Simulation summary

compound  space group  system  theory  remark  result
Mn2YGe2  I4/mmm  neutral vacant Y site, 25-atom supercell  HISS  -  DOS within ~0.4 eV of E_F 0.236 states/eV per atom; DOS spin polarization near E_F -17.57 %; cell spin magnetic moment 40.96 μ_B; largest local spin magnetic moment μ_spin 4.233 μ_B
Zr4C2SbS  P-6m2  -  PBEsol  -  DOS within ~0.4 eV of E_F 0.371 states/eV per atom
Y4C5  Pbam  P substituting for C (site 1 of 3), 1 in 20  AM05  doubtful: the cells may differ in a second way, such as a distortion that only some of them made, so their differences needn't come from the stated change  DOS within ~0.4 eV of E_F 0.341 states/eV per atom
SnCu4Ba2Sb3  P-4m2  neutral B interstitial, 30-atom supercell  r²SCAN+D3(BJ)-ATM  -  DOS within ~0.4 eV of E_F 0.329 states/eV per atom
Sc2YCaSe4  P2/m  neutral vacant Se site (next to 1 Ca, 3 Sc and 2 Y), 32-atom supercell  HSE06  -  DOS within ~0.4 eV of E_F 0.419 states/eV per atom
ZrIr7  Fm-3m  neutral Ir vacancy (next to 12 Ir), 32-atom cell  vdW-DF-cx  -  DOS within ~0.4 eV of E_F 0.759 states/eV per atom
Ga2Ca2Sr  P4/mbm  -  HISS  -  DOS within ~0.4 eV of E_F 0.538 states/eV per atom
Ti2Co3Ni  R-3m  Ta substituting for Ti, 1 in 8  SOGGA  -  DOS within ~0.4 eV of E_F 1.421 states/eV per atom; DOS spin polarization near E_F -22.62 %; cell spin magnetic moment 7.722 μ_B; largest local spin magnetic moment μ_spin 0.844 μ_B
VSnS2Se2  Pm  -  r²SCAN+D3(BJ)  -  DOS within ~0.4 eV of E_F 0.402 states/eV per atom; DOS spin polarization near E_F 64.67 %; largest local spin magnetic moment μ_spin 1.306 μ_B
Ni3Pt4WMo  Cm  -  r²SCAN  -  DOS within ~0.4 eV of E_F 0.589 states/eV per atom; E_mix (ref. W2Pt4Ni3 and Mo2Pt4Ni3, both C2/m) -0.397 meV atom⁻¹
Ag7CuRh6  Amm2  -  PBEsol  -  DOS within ~0.4 eV of E_F 0.945 states/eV per atom; DOS spin polarization near E_F -5.23 %; largest local spin magnetic moment μ_spin 0.314 μ_B; E_mix (ref. Rh3Cu4 and Rh3Ag4, both I4/mmm) 13.34 meV atom⁻¹
ZnNi8Ir2  C2/m  Pt dopant on an Ir site, substitution level 1/6  r²SCAN+rVV10  -  DOS within ~0.4 eV of E_F 1.470 states/eV per atom
Cu2Cr3AsS8  R-3m  neutral S vacancy (next to 3 Cr and 1 Cu), 28-atom cell  r²SCAN  -  DOS within ~0.4 eV of E_F 0.203 states/eV per atom; DOS spin polarization near E_F 40.27 %; cell spin magnetic moment 16.36 μ_B; largest local spin magnetic moment μ_spin 2.869 μ_B
InCu3Au4  C2/m  neutral antisite Cu on the Au sublattice, 32-atom supercell  HSE06  -  DOS within ~0.4 eV of E_F 0.239 states/eV per atom
Ga6Ir4Y  I-42m  -  r²SCAN+SOC  -  DOS within ~0.4 eV of E_F 0.510 states/eV per atom
Al9NiRu2Ti4  P4mm  neutral vacant Ti site (site 4 of 4), 32-atom supercell  HSE06  -  DOS within ~0.4 eV of E_F 0.450 states/eV per atom
AlPtWNb5  Pmm2  -  r²SCAN  -  DOS within ~0.4 eV of E_F 1.102 states/eV per atom; E_mix (ref. W6PtAl and Nb6PtAl, both Pm-3) 16.52 meV atom⁻¹
WNbTa6C8  Immm  neutral vacant Ta site (site 3 of 3), 32-atom supercell  r²SCAN  -  DOS within ~0.4 eV of E_F 0.307 states/eV per atom
Ni5Pt4Mn  P4/m  neutral vacant Ni site (next to 4 Ni and 8 Pt), 30-atom supercell  PBEsol  -  DOS within ~0.4 eV of E_F 1.342 states/eV per atom; DOS spin polarization near E_F -14.96 %; cell spin magnetic moment 22.09 μ_B; largest local spin magnetic moment μ_spin 3.370 μ_B
Al6Zn2Rh  P31m  -  HISS  -  DOS within ~0.4 eV of E_F 0.272 states/eV per atom
PbO2  Pnma  Pt dopant on a Pb site, substitution level 1/8  vdW-DF3-opt1  doubtful: the average over energy may be far from the value at the Fermi level itself, and can even change the other way  DOS within ~0.4 eV of E_F 0.278 states/eV per atom
Sn4Ni2Pd  R-3m  neutral Sn self-interstitial, 28-atom supercell  r²SCAN  -  DOS within ~0.4 eV of E_F 0.334 states/eV per atom
TiHfN  P3m1  C dopant on a N site, substitution level 1/9  HSEsol  -  DOS within ~0.4 eV of E_F 0.530 states/eV per atom
Nb4Ta2C3N3  P-3m1  S dopant on a N site (next to 6 Ta), substitution level 1/12  HISS  -  DOS within ~0.4 eV of E_F 0.234 states/eV per atom